Relaxed structures from a DFT study of the reaction Al(CH3)3* → Al(CH3)2* + CH3* on Al-terminated RuAl(100) precovered with 1.9 PF3 per nm²

They can include metastable forms and reference structures, such as a clean host or a free molecule. Learned potentials proposed many of the starting structures, and made any amorphous part.

A slab (Al48F6P2Ru36), relaxed in rev-vdW-DF2 with the first 48 atoms held:
92
Lattice="10.7907 0 0 -4.1503 9.9606 0 0 0 25" pbc="T T F"
Al 0 0 6
Al 4.15 0.83 6
Al 8.3 1.66 6
Al 1.66 2.49 6
Al 5.81 3.32 6
Al -0.83 4.15 6
Al 3.32 4.98 6
Al 7.471 5.81 6
Al 0.83 6.64 6
Al 4.98 7.471 6
Al -1.66 8.3 6
Al 2.49 9.131 6
Ru 2.075 0.415 7.496
Ru 6.225 1.245 7.496
Ru -0.415 2.075 7.496
Ru 3.735 2.905 7.496
Ru 7.886 3.735 7.496
Ru 1.245 4.565 7.496
Ru 5.395 5.395 7.496
Ru -1.245 6.225 7.496
Ru 2.905 7.056 7.496
Ru 7.055 7.886 7.496
Ru 0.415 8.716 7.496
Ru 4.565 9.546 7.496
Al 0 0 8.993
Al 4.15 0.83 8.993
Al 8.3 1.66 8.993
Al 1.66 2.49 8.993
Al 5.81 3.32 8.993
Al -0.83 4.15 8.993
Al 3.32 4.98 8.993
Al 7.471 5.81 8.993
Al 0.83 6.64 8.993
Al 4.98 7.471 8.993
Al -1.66 8.3 8.993
Al 2.49 9.131 8.993
Ru 2.075 0.415 10.489
Ru 6.225 1.245 10.489
Ru -0.415 2.075 10.489
Ru 3.735 2.905 10.489
Ru 7.886 3.735 10.489
Ru 1.245 4.565 10.489
Ru 5.395 5.395 10.489
Ru -1.245 6.225 10.489
Ru 2.905 7.056 10.489
Ru 7.055 7.886 10.489
Ru 0.415 8.716 10.489
Ru 4.565 9.546 10.489
Al 10.782 0.015 11.974
Al 4.16 0.842 11.985
Al 8.317 1.658 11.974
Al 1.675 2.52 12.006
Al 5.792 3.321 11.981
Al -0.808 4.175 12.006
Al 3.292 4.96 12.001
Al 7.477 5.825 11.985
Al 0.821 6.606 12
Al 4.982 7.455 11.963
Al -1.653 8.284 11.981
Al 2.475 9.127 11.963
Ru 2.081 0.421 13.452
Ru 6.24 1.27 13.501
Ru -0.401 2.096 13.541
Ru 7.889 3.744 13.452
Ru 5.405 5.377 13.52
Ru 2.891 7.034 13.52
Ru 7.072 7.909 13.501
Ru 0.395 8.717 13.52
Ru 4.556 9.532 13.481
Ru 3.757 2.894 13.584
Ru -1.264 6.241 13.584
Ru 1.206 4.507 13.67
Al 8.316 1.596 14.843
Al 3.341 4.962 14.822
Al 0.805 6.652 14.822
Al 4.991 7.472 14.755
Al 2.487 9.141 14.755
Al 6.575 9.95 14.847
Al 4.247 0.838 14.901
Al 5.92 3.336 14.938
Al 7.44 5.904 14.904
Al -1.688 8.408 14.938
Al 1.692 2.355 14.98
Al -0.967 4.128 14.981
F 8.256 1.729 16.65
F 4.155 0.777 16.676
F 7.42 5.797 16.677
F -4.074 9.942 16.651
P 2.047 0.364 16.769
P 7.853 3.686 16.769
F 2.019 0.324 18.387
F 7.831 3.642 18.387
